DFT results

Task: estimate the DFT (r2SCAN) result for triclinic CsRuO4(O2)Cl (P-1) (remark: the magnetic order is undecided).
Answer: maximum local magnetic moment 0.57 μB, Js 0.00 T and ferromagnetic stabilization energy relative to the lowest competing magnetic order -1 meV per magnetic atom